Simulation summary

hexagonal Sc2Ni3Si in P63/mmc; r2SCAN meta-GGA; plasma frequency 3.1 eV; square root of the mean-square Fermi velocity 0.35 ×10⁶ m/s; ħω_ln 22 meV; Allen–Dynes root-mean-square phonon frequency ω_2 25 meV; λ⟨ω²⟩ 130 meV²; phonon energy at 50% of the integrated e-ph coupling strength λ 22 meV
hexagonal Ru7B3 in P63mc; r2SCAN meta-GGA; plasma frequency along the a axis 2.6 eV; Drude plasma energy ħω_p in the c direction 3.0 eV
hexagonal TbGa3 in P63/mmc; r2SCAN meta-GGA; plasma frequency 4.6 eV; square root of the mean-square Fermi velocity 0.79 ×10⁶ m/s; total density of states at E_F (spin up + spin down) 0.24 per eV per atom; EPC constant λ 0.35; electron–phonon transport coupling constant λ_tr 0.36; phonon energy at which the cumulative transport electron-phonon coupling reaches half its total 15 meV
Sc3SnB in Pm-3m; PBEsol+SOC; plasma frequency 1.6 eV; square root of the mean-square Fermi velocity 0.26 ×10⁶ m/s; ħω_ln 27 meV; Allen–Dynes root-mean-square phonon frequency ω_2 39 meV; λ⟨ω²⟩ 240 meV²; phonon energy at 50% of the integrated e-ph coupling strength λ 21 meV